Within r2SCAN, CsAgO (Cmcm) is found to have a reciprocal of the direction-averaged inverse hole effective mass of 0.723 m_e.

Cs2Pb2Br3Cl3 (R-3m) (1 + 1 superlattice) was studied in PBE+D3(BJ), where its reciprocal of the direction-averaged inverse hole effective mass equals 0.164 m_e.